Calculated properties

With r²SCAN+rVV10, we obtain for Rb2PoSe4 (space group No. 12) (300 K) a median velocity of phonons carrying heat along the best-conducting direction of 1.1 km/s and a median τph (heat carriers, highest-κ direction) of 6.2 ps. Calculations on AgAsTeO6 (space group No. 163) (300 K) with r2SCAN meta-GGA yield a κ-weighted median phonon group velocity for transport along the least conductive direction of 1.5 km/s and a median lifetime of phonons carrying heat along the worst-conducting direction of 6.6 ps.